Calculated properties

GeVF5 (#15) by r²SCAN+U -> electron density of states mass 13 m_e, effective density of conduction states at 300 K 1.2e+21 per cm³, distance to the next conduction band of its spin 0.26 eV, distance to the conduction bottom of the other spin 1.24 eV, hole mass 4.3 m_e, hole density of states mass 6.0 m_e